First-principles data

With DFT (LDA), we obtain for the BeGeN2 (110) surface (space group I-42d) (7.4 Å film) an ionization potential of 5.97 eV. With HISS+SOC, we obtain for a sheet of Ga4Se3S (space group C2/m) (3 layers) (remark: doubtful) an ionization potential of 6.14 eV. Calculations on the BaYb2NiO5 (100) surface (space group Immm) (5.5 Å film) with DFT-PBEsol (remark: doubtful: the cells may be in different spin or electronic states, so their differences needn't come from the stated change; 4f levels left out) yield an ionization potential of 3.21 eV. With r2SCAN+D3(BJ), we obtain for the (100) surface of AlNbO4 (space group I41md) (9.7 Å film) an ionization potential of 7.61 eV. Calculations on the (11-20) surface of MgCd4S2Te3 (space group R3m) (6.6 Å film) with BEEF-vdW yield an ionization potential of 5.76 eV. With HSEsol+SOC, we obtain for the K4OBr2 (100) surface (space group I4/mmm) (7.7 Å film) an ionization potential of 3.45 eV. Calculations on a (100) thin film of Rb2MgHF3 (about 10 Å thick ({100} on the underlying tetragonal axes), with Tl for the outermost Rb) with HSEsol yield an ionization potential of 5.79 eV. With WC, we obtain for the (010) surface of ScSbTe3 (space group Pnma) (4.2 Å film) an ionization potential of 5.31 eV. With MGGAC, we obtain for a (110) thin film of SrCaMgP2 (about 8 Å thick (on the ordered crystal's own axes)) an ionization potential of 3.24 eV. With HISS, we obtain for a (100) film of CsCdAs (about 9 Å thick (on the ordered crystal's own axes), with P for the outermost As) an ionization potential of 3.16 eV. With DFT (r2SCAN), we obtain for the LiF2H (10-10) surface (space group R-3m) (5.2 Å film) an ionization potential of 8.78 eV. With DFT-PBEsol, we obtain for the (110) surface of KTiPSe5 (space group C2/m) (13.5 Å film) an ionization potential of 5.55 eV.